trigonal CaI$_2$(0001)/rhombohedral Ba$_2$BiSbO$_6$(10$\bar{1}$1) by r2SCAN+rVV10 -> work of separation (WoS) 0.19 J/m², minimum atom–atom distance between film and substrate 3.61 Å, interface dipole barrier -0.12 eV
R-3m Sr3P2O8(0001) on P42/mnm TiO2(101) by r2SCAN+rVV10 -> work of separation (WoS) 0.57 J/m², minimum atom–atom distance between film and substrate 2.67 Å, interface dipole barrier -0.46 eV
Cr(110) on VB(111) (CrB structure) by r2SCAN+rVV10 -> interfacial cleavage energy 4.97 J/m², metal–substrate work of adhesion W$_a$ (not exceeding 2σ_metal) 4.97 J/m², contact angle 54 deg, interfacial spacing d 1.76 Å
film of Cd(0001) on SrSnO$_3$(001) (orthorhombic perovskite structure) by r2SCAN+rVV10 (remark: this method failed a lab check: a work of adhesion's change between two substrates) -> interfacial cleavage energy 0.78 J/m², metal–substrate work of adhesion W$_a$ (not exceeding 2σ_metal) 0.78 J/m², contact angle 45 deg
film of Ru(0001) on N-terminated TaN(10$\bar{1}$2) (tungsten carbide structure) by r2SCAN+rVV10 -> interfacial cleavage energy 3.07 J/m², metal–substrate work of adhesion W$_a$ (not exceeding 2σ_metal) 3.07 J/m², contact angle 93 deg, interfacial spacing d 1.57 Å
Fm-3m Al(100) on I-4 Cu2ZnSnSe4(100) by r2SCAN+rVV10 (remark: this method failed a lab check: work of separation) -> work of separation (WoS) 1.26 J/m²
tetragonal TlAlF$_4$(001)/cubic C(100) by r2SCAN+rVV10 -> work of separation (WoS) 0.31 J/m², minimum atom–atom distance between film and substrate 3.05 Å, interface dipole barrier -0.61 eV
tetragonal HfO$_2$(100)/hexagonal GaN(11$\bar{2}$0) by r2SCAN+rVV10 -> work of separation (WoS) 1.55 J/m², minimum atom–atom distance between film and substrate 1.90 Å, interface dipole barrier -1.52 eV